First-principles data

| crystal | symmetry | case | theory | room-temperature resistivity [uOhm cm] |
|---|---|---|---|---|
| trigonal TiTaHfRu3 | P3m1 | - | GGA-PBEsol | 21.5 |
| orthorhombic YPd | Cmcm | - | r²SCAN | 15.6 |
| TiWCu | P4/nmm | +2.4% biaxial strain in the (110) plane | GGA-PBEsol | 14.8 |
| cubic PdAg | Fd-3m | - | GGA-PBEsol | 3.6 |